Calculated properties

When InB2P2As (P3m1) is calculated with DFT (PBEsol), the energy of formation is 0.1 eV per atom.